DFT results

C6H12Cl2GeSe2 (space group Cmc21) was studied in r²SCAN with spin–orbit coupling, where its r²SCAN bandgap including SOC equals 2.70 eV.